Simulation summary

tetragonal GeS4Zn2 (#121)
functional: HSE
lattice contribution to the a-axis thermal conductivity at room temperature (HSE06 + BTE): 10.49 W m⁻¹ K⁻¹
BTE-calculated LTC along the b axis at room temperature using HSE06: 10.49 W m⁻¹ K⁻¹
HSE06 lattice thermal conductivity κ_lat in the c direction at room temperature from the phonon Boltzmann equation: 17.05 W m⁻¹ K⁻¹
phonon MFP at 50% of cumulative κL at room temperature from the HSE06 Boltzmann transport equation: 165.2 nm
mean lattice contribution to the thermal conductivity at room temperature with all elements monoisotopic (Boltzmann equation, HSE06): 13.25 W m⁻¹ K⁻¹
4-phonon scattering normalised by total scattering for heat-transporting modes at room temperature (phonon Boltzmann equation, HSE06 hybrid DFT): 10.3 %

D022 tantalum trialuminide
functional: G0W0@r²SCAN
G0W0 electron lifetime at 2 eV: 11.1 fs
electron IMFP at 2 eV (G0W0): 5.0 nm
electron IMFP at 5 eV (G0W0): 1.4 nm
τh at 2 eV (G₀W₀): 12.5 fs
hole IMFP at 2 eV (G0W0): 6.4 nm